| Compound | Space group | System | Method | Hole effective mass (harmonic mean over directions) [mₑ] |
|---|---|---|---|---|
| alpha-ZrI₂ | #11 | ultrathin sheet, thickness of 4 layers | r²SCAN+D3(BJ) | 0.835 |